Computed values

Mg3Be3Se4Te2 (P3m1) | PET-MAD-S 1.6 (machine-learned potential) | B0 50 GPa